Computed values

| crystal | system | functional | remark | result |
|---|---|---|---|---|
| face-centered cubic Ir(100) coated with a thin melt-quenched IrO2 film | layer atom density 43 per nm², sample mean (N = 2), simulation cell area 118 Å² | PBEsol + Boltzmann transport | the same calculation in r2SCAN missed its lab check; a learned potential made the layer | diffuseness 1 - p of electron scattering (share of drift momentum lost, 0 if specular) 0.898; added resistivity times thickness per surface of a thick film 6.59 μΩ cm nm |
| Al-terminated CsCl-type NiAl(100) roughened by 0.25 monolayer of its own atoms on random lattice sites | mean of 2 realizations, slab cross-section 131 Å² | r²SCAN + Boltzmann transport | this method missed its lab check on pure metals | diffuseness 1 - p of electron scattering (share of drift momentum lost, 0 if specular) 0.759; added resistivity times thickness per surface of a thick film 8.64 μΩ cm nm |
| hcp Ru(11-20) under a thin melt-quenched SiO2 layer deposited with about 4 extra O atoms per nm² | layer of 41 atoms per nm², mean of 2 samples, 80 Å² surface cell | LAK + Boltzmann transport | the same calculation in r2SCAN missed its lab check; a learned potential made the layer | diffuseness 1 - p of electron scattering (share of drift momentum lost, 0 if specular) 0.832; added resistivity times thickness per surface of a thick film (averaged over current directions) 6.38 μΩ cm nm; added resistivity times thickness per surface of a thick film (current along [0001]) 3.27 μΩ cm nm; added resistivity times thickness per surface of a thick film (current along [1-100]) 9.50 μΩ cm nm |
| step-free, uncovered HfSi(010) surface (FeB prototype) | p(1×1) cell | r²SCAN + Boltzmann transport | this method missed its lab check on pure metals | diffuseness 1 - p of electron scattering (share of drift momentum lost, 0 if specular) 0.337; added resistivity times thickness per surface of a thick film (averaged over current directions) 22.08 μΩ cm nm; added resistivity times thickness per surface of a thick film (current along [001]) 26.41 μΩ cm nm; added resistivity times thickness per surface of a thick film (current along [100]) 17.61 μΩ cm nm; diffuseness 1 - p of electron scattering (share of drift momentum lost, 0 if specular) (before relaxation) 0.340; added resistivity times thickness per surface of a thick film (if it were fully diffuse) 65.42 μΩ cm nm |
| face-centered cubic Ir(111) coated with a thin melt-quenched SiOCH film | layer atom density 55 per nm², sample mean (N = 2), simulation cell area 102 Å² | r²SCAN + Boltzmann transport | this method missed its lab check; a learned potential made the layer | diffuseness 1 - p of electron scattering (share of drift momentum lost, 0 if specular) 0.800; added resistivity times thickness per surface of a thick film 4.69 μΩ cm nm |
| Ru adatom on bcc Mo(110), one per surface cell | A = 112 Å² per surface cell | PBEsol + Boltzmann transport | the same calculation in r2SCAN missed its lab check | diffuseness 1 - p of electron scattering (share of drift momentum lost, 0 if specular) 0.399; added resistivity times thickness per surface of a thick film (averaged over current directions) 4.09 μΩ cm nm; added resistivity times thickness per surface of a thick film (current along [001]) 4.68 μΩ cm nm; added resistivity times thickness per surface of a thick film (current along [1-10]) 3.50 μΩ cm nm; diffuse-scattering cross-section per defect 32.7 Å²; rise in resistivity times thickness over the clean surface's, scaled to one defect per nm² 3.35 μΩ cm nm |
| H adatom on bcc W(100), one per surface cell | A = 161 Å² per surface cell | LAK + Boltzmann transport | the same calculation in r2SCAN missed its lab check; the bare face reconstructs in this cell | diffuseness 1 - p of electron scattering (share of drift momentum lost, 0 if specular) 0.472; added resistivity times thickness per surface of a thick film 10.83 μΩ cm nm; diffuse-scattering cross-section per defect 17.8 Å²; rise in resistivity times thickness over the clean surface's, scaled to one defect per nm² 4.07 μΩ cm nm |
| P21/m AuAl(010) under a thin melt-quenched Al2O3 layer | layer of 50 atoms per nm², mean of 2 samples, 160 Å² surface cell, cell with β = 92° | LAK + Boltzmann transport | the same calculation in r2SCAN missed its lab check on pure metals; a learned potential made the layer; a wider cell would probably scatter more | diffuseness 1 - p of electron scattering (share of drift momentum lost, 0 if specular) 0.714; added resistivity times thickness per surface of a thick film (averaged over current directions) 14.56 μΩ cm nm; added resistivity times thickness per surface of a thick film (current along [100]) 18.97 μΩ cm nm; added resistivity times thickness per surface of a thick film (current perpendicular to [100]) 10.14 μΩ cm nm |
| fcc Cu(110) capped with an ordered single layer of O at one atom per primitive surface unit cell | p(1×1) cell | LAK + Boltzmann transport | the same calculation in r2SCAN missed its lab check; the layer's order was imposed; the layer has no moiré or disorder to scatter from | diffuseness 1 - p of electron scattering (share of drift momentum lost, 0 if specular) 0.262; added resistivity times thickness per surface of a thick film (averaged over current directions) 3.46 μΩ cm nm; added resistivity times thickness per surface of a thick film (current along [1-10]) 3.58 μΩ cm nm; added resistivity times thickness per surface of a thick film (current along [001]) 3.33 μΩ cm nm |
| Al-terminated θ-CuAl2(110) surface with one H adatom per supercell | cut with its top layer 1.35 Å above the next (Al) layer, termination variant 1, 163 Å² surface cell | LAK + Boltzmann transport | the same calculation in r2SCAN missed its lab check on pure metals | diffuseness 1 - p of electron scattering (share of drift momentum lost, 0 if specular) 0.446; added resistivity times thickness per surface of a thick film (averaged over current directions) 5.99 μΩ cm nm; added resistivity times thickness per surface of a thick film (current along [001]) 4.78 μΩ cm nm; added resistivity times thickness per surface of a thick film (current along [1-10]) 7.20 μΩ cm nm; diffuse-scattering cross-section per defect 8.9 Å²; rise in resistivity times thickness over the clean surface's, scaled to one defect per nm² 1.20 μΩ cm nm |
| CsCl-type RhAl(110) with an ordered adlayer of one O atom per primitive surface cell | p(1×1) cell | r²SCAN + Boltzmann transport | this method missed its lab check on pure metals; the layer's order was imposed; the layer has no moiré or disorder to scatter from | diffuseness 1 - p of electron scattering (share of drift momentum lost, 0 if specular) 0.125; added resistivity times thickness per surface of a thick film (averaged over current directions) 3.53 μΩ cm nm; added resistivity times thickness per surface of a thick film (current along [001]) 1.73 μΩ cm nm; added resistivity times thickness per surface of a thick film (current along [1-10]) 5.39 μΩ cm nm |
| step-free, uncovered PdSi(010) surface (MnP prototype) | p(1×1) cell | r²SCAN + Boltzmann transport | this method missed its lab check on pure metals | diffuseness 1 - p of electron scattering (share of drift momentum lost, 0 if specular) 0.465; added resistivity times thickness per surface of a thick film (averaged over current directions) 10.68 μΩ cm nm; added resistivity times thickness per surface of a thick film (current along [100]) 8.10 μΩ cm nm; added resistivity times thickness per surface of a thick film (current along [001]) 13.27 μΩ cm nm; diffuseness 1 - p of electron scattering (share of drift momentum lost, 0 if specular) (before relaxation) 0.456; added resistivity times thickness per surface of a thick film (if it were fully diffuse) 22.99 μΩ cm nm |